1. cubic KBaSb [F4̄3m]: PBEsol lowest q = 0 optical phonon frequency ν_opt (minus sign if imaginary) 94.53 cm⁻¹, one-third of the trace of the high-frequency dielectric tensor 6.249, static refractive index n(0) averaged over directions 2.500, ne − no 0.000
2. MoCd4 [Im-3m], on the lattice of MoIn4: optB86b-vdW+SOC calculated energy band gap 0.00 eV
3. orthorhombic WRuPtPd [Pmmm]: PET-MAD-S 1.6 (machine-learned potential) heat of formation -0.04 eV atom⁻¹
4. tetragonal CuAgHgSnS₄ [I4̄]: PBE0-1/3 V/N 23.0 Å^3/atom
5. monoclinic ordered TiTe₀.₅Se₂.₅ [Pm]: r2SCAN+D3(BJ) V/N 22.8 Å^3/atom
6. tetragonal cadmium selenogallate [P4̄2m]: HISS calculated energy band gap 2.40 eV [experiment: CdGa2Se4 (I-4): band gap 2.43 eV (single crystal, photoelectric measurements)]
7. orthorhombic V₅Pt [Cmmm]: HSE06 (remark: without LO-TO splitting) highest optical phonon frequency at Γ 313 cm⁻¹
8. rhombohedral SnAs₂Se₄ [R3̄m]: HSE12 calculated energy band gap 0.70 eV
9. rhombohedral ordered AlP₀.₂As₀.₈ [R3m]: PET-OMAD-S+D3(BJ) (machine-learned potential) Hill shear modulus 37.26 GPa, Hill-averaged Young's modulus 96.01 GPa, elastic stiffness c11 133.8 GPa, elastic stiffness c12 51.21 GPa, elastic stiffness c13 42.04 GPa, elastic stiffness c33 141.8 GPa
10. trigonal SrMgCu₂Ga₂ [P3̄m1]: PBEsol near-Fermi-level density of states (DOS, window half-width ≈ 0.2 eV) 0.391 states/eV per atom, free-carrier plasma energy averaged over all directions 5.332 eV, in-plane Drude plasma frequency 6.367 eV, bare c-axis plasma frequency ωp,c 2.058 eV, (ρλ)_avg over directions 13.39 10⁻¹⁶ Ω m², bulk resistivity × MFP, basal plane 9.669 10⁻¹⁶ Ω m²
11. monoclinic Cu₂N₂C₂SO [Pm]: MACE-MPA-0+D3(BJ) (machine-learned potential) (remark: doubtful: it relaxed to a cell whose proportions differ from the given one's by over 8%; without LO-TO splitting) highest optical phonon frequency at Γ 2241 cm⁻¹
12. orthorhombic Ga₅AlN₆ [Cmmm]: r2SCAN+D3(BJ)-ATM (remark: doubtful) directional harmonic mean hole mass ⟨1/mh*⟩⁻¹ 0.639 m₀